{"formula": "bismuth(III) arsenate", "sg": "C2/c", "xc": "r2SCAN meta-GGA", "total magnetic moment per atom [μB/atom]": 0.00}
{"formula": "Y3GaTe2", "sg": "C2/m", "xc": "r2SCAN meta-GGA", "total magnetic moment per atom [μB/atom]": 0.00}
{"formula": "Ba3Cu4Sb4", "sg": "Immm", "xc": "r2SCAN meta-GGA", "total magnetic moment per atom [μB/atom]": 0.00}
{"formula": "Cu2IrGa", "sg": "P4/mmm", "xc": "r2SCAN meta-GGA", "total magnetic moment per atom [μB/atom]": 0.00}
{"formula": "Sc6Ni16Ge7", "sg": "Fm-3m", "xc": "r2SCAN meta-GGA", "remark": "the magnetic order is undecided", "total magnetic moment per atom [μB/atom]": 0.03}
{"formula": "Ga4Se3S", "sg": "P63mc", "xc": "r2SCAN+rVV10", "total magnetic moment per atom [μB/atom]": 0.00}
{"formula": "Tb32ZnPo31", "sg": "Pm-3m", "xc": "r2SCAN+rVV10", "remark": "4f moments left out", "total magnetic moment per atom [μB/atom]": 0.00}
{"formula": "Au2Bi3", "sg": "P63/mmc", "xc": "r2SCAN meta-GGA", "total magnetic moment per atom [μB/atom]": 0.00}
{"formula": "Y3AgGa3", "sg": "C2/m", "xc": "r2SCAN meta-GGA", "remark": "the magnetic order is undecided", "total magnetic moment per atom [μB/atom]": 0.00}
{"formula": "RbAg3Sb2", "sg": "C2/m", "xc": "r2SCAN meta-GGA", "total magnetic moment per atom [μB/atom]": 0.00}
{"formula": "Ag8Bi7CrF32", "sg": "C2/m", "xc": "r2SCAN0", "remark": "the magnetic order is undecided", "total magnetic moment per atom [μB/atom]": 0.06}
{"formula": "Ag2CdSiSeS3", "sg": "Pc", "xc": "HSE06 hybrid DFT", "total magnetic moment per atom [μB/atom]": 0.00}